Within r2SCAN, CaTi2Rh2 (I4/mmm) is found to have a ρλ product along the least favorable axis of 17.7 ×10⁻¹⁶ Ω m².
Within r2SCAN, Cs2K2PuO6 (C2/m) is found to have a mean atoms-in-molecules (AIM) charge on Cs of 0.86 e, a mean atoms-in-molecules (AIM) charge on K of 0.85 e, a mean atoms-in-molecules (AIM) charge on Pu of 2.78 e and a mean atoms-in-molecules (AIM) charge on O of -1.03 e.
Within r2SCAN, NbWB2 (Pmc2_1) is found to have a D(EF) of 0.38 per eV per atom.
Y6S5 (C2/m) was studied in r2SCAN, where its small-sphere absorption in water over the 400–700 nm range equals 46 μm²/μm³ and its small-sphere absorption in water over the 700–1350 nm range equals 5.0 μm²/μm³.